| crystal | symmetry | system | theory | remark | result |
|---|---|---|---|---|---|
| orthorhombic ZrGeSeTe3 | Cmc2_1, orthorhombic | - | DFT-LDA | - | hole mass (harmonic mean over directions) 0.705 m_e |
| Zr4AlN2 | Cmcm | - | HSE06 hybrid DFT | - | density of states within about 0.4 eV of the Fermi level 0.324 states/eV per atom; shear modulus (Hill average) 105.7 GPa; Young's modulus (Hill average) 263.2 GPa; Poisson's ratio (Hill average) 0.245 |
| orthorhombic ordered Al2Te0.5S2.5 | Imm2, orthorhombic | - | r2SCAN+D4 | doubtful: it includes the strain energy of another functional's geometry | formation energy -1.16 eV per atom |
| La4In2O | I4/mmm | neutral La vacancy (next to 2 O), 35-atom cell, from the pure elements | r2SCAN meta-GGA | - | formation energy 1.60 eV |
| B4PAs2Sb | R3m | (11-20) surface, 5.1 Å film | r2SCAN meta-GGA | - | surface energy 1.43 J/m² |
| monoclinic BiMoTi4 | C2/m, monoclinic | - | PET-MAD-S 1.6 (machine-learned potential) | - | shear modulus (Hill average) 49.61 GPa; Young's modulus (Hill average) 130.5 GPa; Poisson's ratio (Hill average) 0.315; longitudinal speed of sound in a polycrystal 4.872 km/s; transverse speed of sound in a polycrystal 2.531 km/s; elastic Debye temperature 323.3 K |
| PtPd3 | P-6m2 | (11-20) surface, 5.5 Å film | DFT (PBEsol) | - | surface energy 2.07 J/m² |
| rhombohedral NiRhSi4(11-20) surface | R-3m, rhombohedral | film thickness 7.8 Å | OFR2 | - | density of states within about 0.2 eV of the Fermi level 0.389 states/eV per atom |
| rhombohedral AgPt3(11-20) surface | R-3m, rhombohedral | film thickness 8.3 Å | HISS | - | density of states within about 0.2 eV of the Fermi level 0.483 states/eV per atom |
| monoclinic Sn4Ni2Pd(110) surface | C2/m, monoclinic | film thickness 3.9 Å | r2SCAN meta-GGA | - | surface energy 1.06 J/m² |
| trigonal AlAuLu | P31m, trigonal | substitutional Zn on the Al site, 1/9 substitution | DFT (PBEsol) | - | substitution energy 0.45 eV |
| Fe3CoNi2Ge3 | Amm2 | - | r2SCAN+rVV10 | - | formation energy -0.07 eV per atom |
| triclinic Zr4N3 | P-1, triclinic | - | HSE06 hybrid DFT | - | density of states within about 0.4 eV of the Fermi level 0.314 states/eV per atom |
| monoclinic Al3Sc4N7 | C2/m, monoclinic | substitutional Cd on the Al site (site 1 of 2), 1/9 substitution | rVV10 | doubtful: it includes the strain energy of another functional's geometry | substitution energy 5.04 eV |
| tetragonal SnSc2Mg | P4/mmm, tetragonal | - | OFR2 | - | density of states within about 0.4 eV of the Fermi level 0.942 states/eV per atom |
| KTlCdSnTe4 | I222 | (010) surface, 12.6 Å film | r2SCAN meta-GGA | - | calculated band gap 1.55 eV |